Computed values

copper metavanadate (P-1) by r2SCAN+U → shear modulus G 28 GPa, elastic modulus 69 GPa
Ca(SH)2 (Pnnm), (101) surface by r²SCAN → ionization energy 6.16 eV